[DD-RSH-CAM] cadmoselite (cadmium(II) selenide), Fe_{Cd} (remark: this method missed its lab check on levels): spectral width of the emission at room temperature (e⁻ capture, initial q = +1) = 0.31 eV
[ωB97M(2)//PBE0-D3(BJ)] gas-phase reaction Ge(OSiMe3)4 → Ge(OSiMe3)3 + OSiMe3 (remark: not checked against measurements): bond dissociation enthalpy, ΔH_298 = 475.9 kJ/mol
[ωB97X-D3(BJ)] gaseous AgCl(C2H4)⁻, doublet, anion of: chloro(ethylene)silver: zero point energy (ZPE) = 1.379 eV, ω_min (harmonic) = 70 cm^-1, ω_max (harmonic) = 3216 cm^-1
[r2SCAN with HSE06 band edges] Si2CN4 in Aea2, P on N's site, on the 8b site with 1 C neighbours at a mean 1.21 Å, with the pure elements as reservoirs (remark: not converged with the cell's size; not checked against measurements): defect formation energy with EF halfway between the VBM and CBM = 2.63 eV, most stable charge state with the Fermi level at midgap = 0.00 e
[r2SCAN+rVV10] 2-atom Pd cluster on hydroxylated α-Al2O3(0001), with 15.3 bridging OH per nm², unreacted with the surface (remark: this method missed its lab check): energy of the heaped or upright form less the flat-lying form = 0.19 eV
[DFT-r2SCAN] wurtzite GaN in P63mc, Fe on Ga's site next to S on N's site, charge +1, C3v symmetry, atom: the defect's S, with 3 Ga and 1 Fe as neighbours: highest single-atom vibrational wavenumber with all other atoms frozen = 368 cm^-1, Einstein wavenumber along the intermediate principal axis (all other atoms fixed) = 367 cm^-1, lowest principal Einstein frequency of the atom with the rest of the lattice held fixed = 366 cm^-1
[scalar-relativistic PBE0] zinc–germanium neutral-atom pair in isolation, lowest electronic state found, relative to the separate atoms (remark: not checked against measurements): pair interaction energy at an interatomic distance of 0.25 Å = 9816.5 eV, pair interaction energy at an interatomic distance of 0.3 Å = 6460.7 eV, pair interaction energy at an interatomic distance of 0.35 Å = 4296.8 eV, pair interaction energy at an interatomic distance of 0.4 Å = 2916.6 eV, pair interaction energy at an interatomic distance of 0.45 Å = 2059.8 eV, pair interaction energy at an interatomic distance of 0.5 Å = 1505.2 eV
[ωB97M(2)//ωB97M-V] gas-phase reaction In(NEt2)3 + H2S → In(NEt2)2(SH) + HNEt2 (remark: not checked against measurements; the reactants first form a complex; the barrier from the reactants' complex may be much higher): one-step barrier height in enthalpy at 298 K with respect to the free reactants = -27.2 kJ/mol
[transition-state theory on rev-vdW-DF2 on r2SCAN+rVV10 geometries] one Ar atom on free-standing monolayer 1H-MoS2 with one Mo vacancy (remark: not checked against measurements; a lower site may be missing; rough, by a factor of ten or more; no tunnelling): log10 of the number of permeation-barrier crossings per pore per second from feed gas at 1 bar and 25 °C = -63.6, log10 of the number of permeation-barrier crossings per pore per second from feed gas at 1 bar and 400 °C = -24.8
[DLPNO-CCSD(T)/CBS//B3LYP-D4 plus ωB97M-V/SMD solvation] formation of CH3COOH and Si(OH)(NH2)3 from CH3C(O)OOH and SiH(NH2)3 in aqueous solution, undissociated molecules at 1 mol/L in pure water, no explicit solvent (remark: checked against only a few measurements): change in Gibbs energy on reaction at 25 °C = -458.5 kJ/mol
[PBEsol (partly with r2SCAN force constants) + T-matrix and Boltzmann transport] α-beryllia, H_{O}, charge -1, H relaxed off the site, like an interstitial beside a vacancy, no free-carrier scattering, 1e20 defects/cm³ (remark: the same calculation in r2SCAN missed its lab check on dopants that give free carriers; the defect's scattering is probably a little low): κL (⊥ c, 300 K) = 166 W/mK, lattice thermal conductivity along the c axis at room temperature = 175 W/mK
[DFT-PBEsol] Y–Ti co-doped polar o-phase HfO2 (Pca2_1) with Y on 6.25% and Ti on 3.12% of cation sites, compensated by vacancies on 1.56% of O sites, stress-free, one quasi-random Hf29Y2TiO63 cell (remark: not checked against measurements): B_VRH = 213 GPa, arithmetic mean of the Voigt and Reuss shear moduli = 102 GPa